| Crystal | Space group | System | Functional | Remark | Result |
|---|---|---|---|---|---|
| the reaction Ta(NH2)F2* → Ta(NH2)F* + F* on N-terminated ε-TaN(10-11) | - | - | rev-vdW-DF2 | this method puts whole depositions too far uphill | reaction energy at infinite separation of the adsorbed species -0.34 eV |
| gas-phase DEA channel Mo(CO)5(PF3) + e⁻ → Mo(CO)5⁻ + PF3 | - | - | r2SCAN-D4//ωB97X-D3(BJ) | not checked against measurements | Eth (thermochemical, 0 K) -0.55 eV |
| fluorinated β-Ga2O3(010), with 11.6 F per nm² | - | reaction GaBr3* → Ga vacancy + GaBr3(g) at a top Ga atom (originally bonded to 3 F and 2 O), 1.37 nm² cell | RPBE//r2SCAN+rVV10 | not checked against measurements; a state may be metastable; the surface is metastable, as it has a lower form | ΔE_des of the etch product 1.40 eV |
| gaseous Nb(NtBu)H | - | name: (tert-butylimido)hydridoniobium | binary-encounter-Bethe (BEB) theory on Hartree-Fock orbitals with an ωB97M-V threshold | not checked against measurements; Hartree-Fock's electronic state may differ from DFT's | total electron impact ionisation cross-section at 50 eV 18.0 Å²; total electron impact ionisation cross-section at 70 eV 18.8 Å²; total electron impact ionisation cross-section at 100 eV 18.1 Å²; total electron impact ionisation cross-section at 200 eV 14.2 Å²; total electron impact ionisation cross-section at 500 eV 8.27 Å²; total electron impact ionisation cross-section at 1000 eV 5.00 Å² |
| cubic Mo3Si | #223 | free-standing (110) nanofilm (thickness 0.78 nm), 9 atomic planes, both outermost planes Si, [1-10] transport at 300 K | RPBE on rescaled r2SCAN geometries | not checked against measurements | ballistic conductance per unit width at E − EF = -0.2 eV 4.85 G₀/nm; ballistic conductance per unit width at E − EF = -0.1 eV 5.54 G₀/nm; ballistic conductance per unit width at E − EF = +0.1 eV 4.22 G₀/nm; ballistic conductance per unit width at E − EF = +0.2 eV 4.75 G₀/nm |
| gas-phase dissociation GaMeI → GaMe + I | - | - | B2GP-PLYP-D3(BJ)//ωB97X-D3(BJ) | not checked against measurements | bond dissociation energy at 0 K 1.78 eV |
| AlCl2 on the Al-terminated (100) surface of RuAl | - | - | optB88-vdW//rev-vdW-DF2 | the same calculation in rev-vdW-DF2 missed its lab check | formation energy, ΔE_form, using solid Al, HCl gas and H2 gas as references -3.35 eV |
| O diffusion in the Mo bulk | - | - | RPBE | the same calculation in r2SCAN missed its lab check; the saddle lies below the minimum in this method, so it's no true barrier | migration barrier of the interstitial O -0.10 eV |